DFT results

O<sub>2</sub> on an otherwise clean Pt(111) surface (adsorbed as the whole molecule, 0.94 per square nanometre) was studied in r2SCAN+rVV10 (remark: the program warned about an electronic state), where its shortest O-Pt bond length between adsorbate and surface equals 2.00 angstrom and its largest Δr(O–O) upon adsorption equals 0.184 angstrom.